Simulation summary

Formula	Space group	Functional	Lowest optical phonon at the zone centre (negative if imaginary) [cm⁻¹]
GeV2C2Sn	P3m1	GGA-PBEsol	17.05